Computed values

According to PBE, the point defect Ga(Zn) in Li4Zn4As3P [P-43m, No. 215] (with 12.5% gallium) has a lattice constant a of 5.954 Å, a mean distance from the doped site to its 4 nearest neighbours of 2.596 Å and a change in volume per atom of 1.972 %.